First-principles data

Within HSE06 hybrid DFT, a complex of substitutional Sr on the Hf site and substitutional Sr on the Hf site in ferroelectric orthorhombic hafnium dioxide (charge -1, spin 1/2, about C1 symmetry, nucleus: Sr with 8 O at 2.33 to 2.96 Å, part of the defect, 2.33 Å from the atom with the most spin) (remark: the electron may be partly the host's own; the isotropic part lacks core polarization) is found to have an isotropic hyperfine interaction constant A$_{iso}$ for ⁸⁷Sr of -19.3 MHz and an axial part (A∥ − A$_{iso}$)/2 of the ⁸⁷Sr hyperfine interaction of -6.98 MHz.

Within PBEsol on HSE06 geometries, substitutional Sr on the Ga site in wurtzite gallium(III) nitride (charge 0, spin 1/2, about Cs symmetry, nucleus: Sr with 5 N at 2.31 to 3.05 Å, part of the defect, 2.32 Å from the atom with the most spin) (remark: the isotropic part lacks core polarization) is found to have an isotropic hyperfine interaction constant A$_{iso}$ for ⁸⁷Sr of 16.9 MHz and an axial part (A∥ − A$_{iso}$)/2 of the ⁸⁷Sr hyperfine interaction of -12.9 MHz.